TiGe2O6 (C222) | LDA (remark: doubtful: the cell and its end members may not have kept one structure) | ΔE_mix vs. P6222 TiO2 and P6222 GeO2: -16.18 meV atom⁻¹